Calculated properties

## Ta3W3C2N4 (space group P3m1, trigonal), P atom occupying a N lattice site (P_N) (site 3 of 4), 1 out of 16
r2SCAN+rVV10 results
energy of substitution: 2.9 eV

## InGa6AlP8 (space group P1, triclinic), neutral Ga monovacancy (V_Ga) (site 2 of 6), supercell size: 32 atoms
HSE06 results
computed maximum bandgap in the neighbourhood of the Fermi energy: 0.606 eV
computed gap between the highest occupied and lowest unoccupied levels: 0.000 eV